Computed values

Fr3Cu2Cl6 in I4/mmm
functional: r2SCAN+rVV10
g(EF): 0.13 per eV per atom

Cs2BaCeSe4 in P2/m
functional: r2SCAN+rVV10
average volume per atom: 37 Å³/atom